Calculated properties

1. gas-phase dissociation ZnEt2(NCMe) → ZnEt(NCMe) + C2H5, NCMe: acetonitrile: ωB97M-V//ωB97X-D3(BJ) (remark: not checked against measurements) bond strength (BDE, 0 K) 2.93 eV
2. the gas-phase dissociation TaI → Ta + I: ωB97M-V//ωB97X-D3(BJ) (remark: not checked against measurements; includes a large, rough spin-orbit shift; a ground state's spin is unsure; an atom's spin-orbit lowering may be too small) bond strength (BDE, 0 K) 2.17 eV
3. gas-phase dissociation RhCp(C2H4)(CO) → RhCp(CO) + C2H4: r2SCAN-D4//ωB97X-D3(BJ) (remark: not checked against measurements; a ground state's spin is unsure) bond strength (BDE, 0 K) 2.18 eV
4. SnCl$_{2}$(NiPr$_{2}$) + Cl channel of gas-phase SnCl$_{3}$(NiPr$_{2}$) dissociation: PBE0-D3(BJ)//ωB97X-D3(BJ) (remark: not checked against measurements) bond strength (BDE, 0 K) 3.22 eV